We ran r2SCAN on a Mg_{Ti}-F_{O} pair in anatase O2Ti (#141) (in its lowest form at each charge) (remark: not checked against measurements) and found that its minimum eigenvalue of the elastic dipole tensor P(q = -1), electron chemical potential at the VBM (positive for a defect that expands the host) is 1.8 eV, its intermediate principal value of the elastic dipole tensor (positive = expansive) for charge state -1, Fermi level at the VBM is 6.2 eV and its most positive principal value of the elastic dipole tensor for charge state -1, Fermi level pinned at the VBM (positive for an expansive defect) is 9.3 eV.